Calculated properties

| crystal | space group | system | functional | result | measured |
|---|---|---|---|---|---|
| Mg2BiS | R-3m | - | DFT (LDA) | average volume per atom 21 Å^3/atom | - |
| Rb2WOCl5 | I4mm | +0.75% uniaxial strain along [001] | DFT-r2SCAN | mean lateral strain ε_lat -0.220 % | - |
| ZnGeN2 | R-3m | - | DFT-PBEsol | calculated electronic band gap 0.8 eV | ZnGeN2 (orthorhombic, Pna21): band gap = 3.3 eV (direct) |
| LiCrBr4 | I-4 | - | DFT-HSE06 | largest single-site spin moment (m_max) 2.981 μ_B | - |
| Sn2PbSSeTe | I4mm | - | PET-MAD-S 1.6 (machine-learned potential) | lowest optical phonon frequency at Γ (imaginary shown as negative) -73.60 1/cm | - |
| K2PbSeTe | P21/m | - | DFT-PBEsol | harmonic average of the effective mass of holes over crystal directions 0.620 m_e; arithmetic mean of the Voigt and Reuss shear moduli 5.95 GPa; Young's modulus (Voigt–Reuss–Hill average) 15.59 GPa; Poisson's ratio from the Hill-averaged bulk and shear moduli 0.309; longitudinal acoustic velocity (polycrystalline average) 2.297 km/s; polycrystalline shear wave velocity 1.208 km/s | - |
| WTi3N4 | Cmm2 | on the lattice of WMo3N4 | DFT-PBEsol | intrinsic resistivity at 300 K 63 μΩ-cm | - |
| In4NP2Sb | P3m1 | - | DFT-HSE06 | average volume per atom 25 Å^3/atom | - |